r²SCAN+rVV10 predicts that C24H26N4O4 (P-1) has a formation energy of -0.14 eV per atom.

r²SCAN+rVV10 gives CuSO4·5H2O (P-1) a formation energy of -1.14 eV per atom. Experiment gives it a formation enthalpy of -2279.7 kJ/mol for CuSO4(H2O)5 (chalcanthite, 298 K).

DFT (r2SCAN) predicts that AlAgO2 (R3m) has a formation energy of -2.10 eV per atom.

r²SCAN+rVV10 gives UGa2TlBr8 (P2/m) a formation energy of -1.01 eV per atom.

DFT (r2SCAN) gives Ca3Ge(SO4)2(OH)6·3H2O (P63/mmc) a formation energy of -1.74 eV per atom.

r²SCAN+U predicts that Mn2OF2 (P1) has a formation energy of -2.51 eV per atom.

r²SCAN+rVV10 predicts that K3Tl2AgBr6 (C2/m) has a formation energy of -1.34 eV per atom.

DFT (r2SCAN) gives ordered Ta0.5Nb0.5Sb2 (Cm) a formation energy of -0.25 eV per atom.

DFT (r2SCAN) gives GaNi4Si (Pmc21) a formation energy of -0.44 eV per atom.

DFT (r2SCAN) gives Mg2Pd3Ga2 (C2/m) a formation energy of -0.64 eV per atom.

r²SCAN+U predicts that Li2CrAsO7C (P21/m) has a formation energy of -1.94 eV per atom.

r²SCAN+rVV10 predicts that C8H8S4 (P21/c) has a formation energy of 0.01 eV per atom.

DFT (r2SCAN) gives SnAlZn2Au4 (R-3m) a formation energy of -0.15 eV per atom.

DFT (r2SCAN) predicts that Zr3Ga (Pm-3n) has a formation energy of -0.32 eV per atom.

DFT (r2SCAN) predicts that Ni9HfY2 (R-3m) has a formation energy of -0.33 eV per atom.

DFT (r2SCAN) gives BiBaF7 (P21/c) a formation energy of -2.81 eV per atom.